Simulation summary

We ran r²SCAN on IrRhCo (space group Imm2, orthorhombic) and found that its net magnetization is 0.67 Bohr magnetons per atom. When Zn₉Pt₂Ba₃ (space group Immm, orthorhombic) is calculated with r²SCAN, the ε_1 at 633 nm is -5.8 and the ε_2 at 633 nm is 13. When HfNI (space group R3̄m, rhombohedral) is calculated with r²SCAN+rVV10, the K_0 is 54 GPa. When Fe4Rh2Pd2Pt (space group C2/m) is calculated with r²SCAN, the Fe-site μ_spin magnitude (incl. SOC) is 3.30 Bohr magnetons, the Rh-site μ_spin magnitude (incl. SOC) is 0.87 Bohr magnetons, the Pd-site μ_spin magnitude (incl. SOC) is 0.35 Bohr magnetons, the Pt-site μ_spin magnitude (incl. SOC) is 0.42 Bohr magnetons and the total spin magnetic moment with spin-orbit coupling is 15.49 μB per formula unit. When Nb₃CS₃ (space group P2₁/m, monoclinic) is calculated with r²SCAN, the second-order elastic constant C46 is -1.6 GPa. We ran r²SCAN on Pd₃Y₄Si (space group Pmm2, orthorhombic) and found that its C_abs/V of a small sphere in water (400–700 nm) is 22 μm²/μm³ and its C_abs/V of a small sphere in water (700–1350 nm) is 6.3 μm²/μm³. When BiTlLi₄O₆ (space group C2, monoclinic) is calculated with r²SCAN, the conduction-band density-of-states effective mass is 0.42 mₑ, the conduction band effective density of states N_c at 300 K is 6.8e+18 cm⁻³, the energy offset of the second conduction band from the first is 2.40 eV, the hole effective mass is 2.7 mₑ, the hole DOS effective mass is 5.4 mₑ and the 300 K effective density of valence-band states N_V is 3.1e+20 cm⁻³. When Ni3AlSi (space group C2/m) is calculated with r²SCAN, the C_abs/V of a small sphere in water (400–700 nm) is 20 μm²/μm³ and the C_abs/V of a small sphere in water (700–1350 nm) is 6.5 μm²/μm³. We ran r²SCAN+rVV10 on Bi₄Ca₂Sb (space group I4/mmm, tetragonal) and found that its interband contribution to ε_2 at 3 eV is 5.3 and its interband contribution to ε_2 at 5 eV is 6.2. When Cs2SnGe3O9 (space group P63/m) is calculated with HSE, the calculated minimum direct energy gap is 4.88 eV, the calculated energy gap including spin-orbit interaction is 4.70 eV and the calculated E_g^dir (with SOC) is 4.87 eV. We ran r²SCAN+rVV10 on Ba2MnPuSe5 (space group Cmc21) and found that its DOS at E_F is 0.19 per eV per atom. When La2CoPt (space group Amm2) is calculated with r²SCAN, the ΔH_f is -0.56 eV atom⁻¹. When Au₃Ba₄Ge (space group Pmm2, orthorhombic) is calculated with r²SCAN, the interband contribution to ε_2 at 3 eV is 6.2 and the interband contribution to ε_2 at 5 eV is 6.4. When Bi₄Pd₄Zr₃ (space group I4̄2m, tetragonal) is calculated with r²SCAN, the B/G is 2.57, the speed of longitudinal sound waves is 3.99 km s⁻¹, the speed of sound (transverse waves) is 2.02 km s⁻¹, the mean acoustic wave velocity is 2.26 km s⁻¹, the T_Debye is 232 K and the minimum lattice thermal conductivity κ_min is 0.53 W/mK. When SnNaCsF₆ (space group P312, trigonal) is calculated with r²SCAN, the energy separation ΔE to the next valence band is 0.00 eV. We ran r²SCAN+rVV10 on Li2Mg(SeO3)2 (space group P-3) and found that its cell volume per atom is 12.7 A^3/atom. We ran r²SCAN on TcZnF₆ (space group R3̄, rhombohedral) and found that its V_zz(Zn) is -0.58 ×10²¹ V/m², its electric field gradient asymmetry η at the zinc nucleus is 0.00, its Zn quadrupolar coupling constant C_Q (absolute value) is 1.70 MHz, its highest-frequency Zn NQR line is 0.510 MHz, its V_zz(Tc) is -0.70 ×10²¹ V/m² and its electric field gradient asymmetry η at the technetium nucleus is 0.00. We ran r²SCAN+rVV10 on Sn₄TeS₃ (space group Pm, monoclinic) and found that its conduction-band effective mass is 0.49 mₑ. When GaMn₈Hf₃ (space group P3m1, trigonal) is calculated with r²SCAN, the Hf 5d contribution to N(E_F) in states per eV per Hf atom is 0.60, the Mn 3d contribution to N(E_F) in states per eV per Mn atom is 0.53, the Ga 4s contribution to N(E_F) in states per eV per Ga atom is 0.021 and the Ga 4p contribution to N(E_F) in states per eV per Ga atom is 0.20. When Pu₂CrCs₂Se₆ (space group C2/m, monoclinic) is calculated with r²SCAN+rVV10, the mean energy of the filled plutonium 5f states measured from the Fermi level is -1.31 eV, the n(Se 4p) per atom summed over filled states is 4.6 and the mean energy of the filled selenium 4p states measured from the Fermi level is -2.47 eV. We ran r²SCAN on GdNaO₂ (space group I4₁/amd, tetragonal) and found that its conduction-band density-of-states effective mass is 0.45 mₑ, its conduction band effective density of states N_c at 300 K is 7.6e+18 cm⁻³, its energy separation to the next conduction band of the same spin is 0.18 eV, its hole effective mass is 1.4 mₑ, its hole DOS effective mass is 8.1 mₑ and its 300 K effective density of valence-band states N_V is 5.8e+20 cm⁻³. We ran r²SCAN+rVV10 on C₈H₂₁Cl₂NOPdS₂ (space group P1̄, triclinic) and found that its O quadrupolar coupling constant C_Q (absolute value) is 8.87 MHz and its highest-frequency O NQR line is 2.43 MHz. When In2Po3 (space group Imm2) is calculated with r²SCAN+rVV10, the L* value is 69, the a* (CIELAB colour) is -1, the CIELAB b* (+ yellow, − blue) is 4 and the chroma C* is 4. We ran r²SCAN on AuIr₂Nb₂ (space group P4/mbm, tetragonal) and found that its calculated energy gap including spin-orbit interaction is 0.00 eV.